1. product complex of the gas-phase reaction Al(CH3CH(CH3)O)(CH3)2 + Si(OH)(OSiH3)3 → Al(CH3)2(OH) + Si(OSiH3)3(OCH(CH3)2), singlet; second reactant: a molecular model of a lone silanol; surface modeled: silica: ωB97M-V//ωB97X-D3(BJ) (remark: not checked against measurements) H(298 K) − ΣH(free reactants, 298 K) -111.9 kJ mol⁻¹